When a neutral O vacancy in WO3 (space group Pm-3m) (32-atom cell) is calculated with vdW-DF-C09 (remark: doubtful: the moment doesn't fit the electron count, so bands are partly filled on this k-mesh), the theoretical largest energy gap near the Fermi level is 0.463 eV and the theoretical HOMO-LUMO energy gap ΔEHL is 0.000 eV. Experiment gives undoped WO3 (P21/c) a band gap of 2.6 eV (bulk).

We ran DFT (PBEsol) on the (10-10) surface of wurtzite ZnS (space group P63mc) (16.7 Å film) and found that its valence band maximum below the vacuum level is 6.05 eV. As measured, ZnS (phase not stated) has an ionisation energy of 7.6 eV.

When rock salt scandium(III) nitride (space group Fm-3m) is calculated with PET-OMAD-S+D3(BJ) (machine-learned potential), the polycrystalline longitudinal sound velocity is 9.852 km s⁻¹, the transverse sound velocity vt of the polycrystalline aggregate is 6.232 km s⁻¹ and the θD from elastic constants is 922.4 K. Measurements on it find a Debye temperature of 721 K.

When InGaAlAs3 (space group Imm2) is calculated with PET-OMAD-S (machine-learned potential), the GH is 30.32 GPa and the modulus of elasticity (Hill average) is 78.05 GPa.

When V substituting for Hf (next to 4 N and 2 O) in Hf5N5O2 (space group C2/m) (1 in 15) is calculated with DFT (PBE) (remark: doubtful), the maximum atom-resolved spin moment is 1.292 μB.

When a (001) slab of rock salt lead monoselenide (12.4 Å film) is calculated with r2SCAN meta-GGA, the theoretical lowest direct bandgap is 1.377 eV. When bulk PbSe (rocksalt, Fm-3m) is measured, the smallest direct gap is 0.29 eV (300 K).

We ran DFT-LDA on a (11-20) slab of AgHF2 (silver hydrogen difluoride) (space group R-3m) (5.5 Å film) and found that its electron affinity χ is 4.47 eV.

We ran DFT (PBE) on a (11-20) slab of Li2MgSnGe2 (space group R3m) (9.0 Å film) (remark: doubtful) and found that its mean density of states in a window of roughly ±0.2 eV centred on EF is 0.187 states/eV per atom.

When a (10-10)-oriented film of MnZnTe2 (about 11 Å thick) is calculated with DFT (PBE), the mean density of states in a window of roughly ±0.2 eV centred on EF is 0.387 states/eV per atom, the spin polarisation near the Fermi level is 2.59 % and the maximum atom-resolved spin moment is 4.176 μB.

When a chlorine dopant on an oxygen site (site 1 of 3) in ordered Ba0.5Ca0.5Ga2O4 (space group Imm2) (12.5% Cl) is calculated with RPBE, the theoretical largest energy gap near the Fermi level is 2.815 eV and the theoretical HOMO-LUMO energy gap ΔEHL is 0.000 eV.

When Si6SnGe5 (space group P31m) is calculated with r²SCANh, the theoretical electronic band gap is 1.07 eV.

We ran HSE06@PBE on the (100) surface of BaH2 (space group Pnma) (9.9 Å film) and found that its electron affinity χ is 1.65 eV.

We ran DFT-LDA on a (10-10) slab of wurtzite carborundum (10.7 Å film, hydrogen-capped) (remark: doubtful: it includes the strain energy of another functional's geometry) and found that its surface formation energy with respect to the bulk and H2 molecules is -0.100 J/m^2.

When the neutral rhodium vacancy in RhF3 (rhodium(III) fluoride) (space group R-3c) (32-atom cell) is calculated with DFT (PBEsol), the average outward displacement of the defect's nearest neighbors is 0.084 Å and the max. displacement of host atoms is 0.127 Å.

When a (100) slab of FeCoNi (space group Imm2) (6.2 Å film) is calculated with DFT (PBE), the mean nearest-neighbour distance is 2.398 Å, the slab thickness between the outermost nuclei is 4.818 Å and the shortest interatomic distance d_min is 2.338 Å.

We ran DFT (PBE) on a (010) slab of YSc3InN5 (space group Imm2) (6.9 Å film) and found that its electron affinity χ is 2.97 eV.

When the neutral germanium vacancy (site 1 of 2) in GeSi2N4 (space group Pm) (28-atom cell) is calculated with DFT (PBEsol), the net spin magnetisation per cell is 4 μB.

When SrHfRu2Ge2 (space group Pmn21) is calculated with PET-OMat-S (machine-learned potential), the bulk modulus B is 69 GPa.

We ran r2SCAN meta-GGA on HfZrN2 (space group Pmma) and found that its formation enthalpy is -1.95 eV/atom.

When a (10-10) slab of ordered Ge0.75Si0.25 (space group P63mc) (3.5 Å film, hydrogen-capped) is calculated with r2SCAN meta-GGA, the theoretical electronic band gap is 1.91 eV.

We ran DFT (PBE) on Mg12As6BiP (space group R-3m) (remark: doubtful: it includes the strain energy of another functional's geometry) and found that its formation enthalpy is -0.37 eV/atom.

When the neutral indium vacancy (site 1 of 5) in In5AlN6 (space group P3m1) (36-atom cell) is calculated with r2SCAN meta-GGA, the net spin magnetisation per cell is 3 μB.

We ran DFT (PBEsol) on a neutral Co-on-Si antisite (next to 7 Co, 5 Ge and 1 Si) in Co2GeSi (space group P21) (32-atom cell) and found that its average outward displacement of the defect's nearest neighbors is 0.002 Å and its max. displacement of host atoms is 0.192 Å.

We ran RPBE on the neutral oxygen vacancy (site 3 of 3) in Ta2O5 (ditantalum pentoxide) (space group Cmmm) (28-atom cell, O-rich) (remark: doubtful: it includes the strain energy of another functional's geometry) and found that its formation energy is 5.92 eV.